Q: What does BLYP give for SnSiO4 (I41/a, No. 88)?
A: The V/N is 10.7 Å3/atom.